HSE06 on r2SCAN geometries run on amorphous multicomponent oxide with In, Ga and Zn cations in a mole ratio of 3:2:1, Ga atom (bonded to 5 O; 3.79 Å from the defect) at an O vacancy (charge +2; the missing O was bonded to 4 In; nearest metals In at 2.2 Å, In at 2.4 Å, In at 2.5 Å, In at 2.5 Å and In at 3.0 Å) (remark: such values missed their lab check; a learned potential made the glass) finished: nuclear quadrupole coupling constant C_Q of ⁷¹Ga = -16.6 MHz
PBEsol (partly with r2SCAN force constants) + T-matrix and Boltzmann transport run on zinc blende GeSi (F4̄3m, No. 216), point defect Au_Ge, single-mode RTA at T = 300 K, ordered approximant, net defect charge +1 e, 1×10²⁶ defects/m³, e-ph scattering omitted (remark: the same calculation in r2SCAN missed its lab check on dopants that give free carriers; rough, as its electronic state depends on the k-points; the real, disordered material conducts heat much less well; the force constants are rough) finished: frequency at which the cumulative κL reaches 50% of its total = 2.7 THz, phonon mean free path (MFP) at which cumulative κ reaches 50% of the total = 63 nm
DFT (r2SCAN) run on Sn-substituted GaAs (F-43m, 3.12% Sn occupancy on the As site, 6.9×10²⁰ cm⁻³), periodic neutral impurities, r2SCAN lattice of the undoped host, spin-orbit coupling neglected (remark: the same calculation in HSE06 missed its lab check) finished: calculated doping-induced band gap change between the host-like band edges = -0.152 eV
HSE06 on r2SCAN geometries run on a-In-Zn-O (cation ratio In:Zn = 1:5), O atom (bonded to 4 Zn; 2.92 Å from the defect) at an O vacancy holding one H (charge -1; as H on metal; the missing O was bonded to 1 In and 3 Zn; nearest metals Zn at 1.9 Å, Zn at 2.0 Å, Zn at 2.1 Å, In at 2.6 Å and Zn at 3.1 Å) (remark: such values missed their lab check; a learned potential made the glass; metals trap two of the electrons, and in HSE06 such forms are almost never as stable as charge +1) finished: ¹⁷O quadrupolar coupling constant C_Q = 0.69 MHz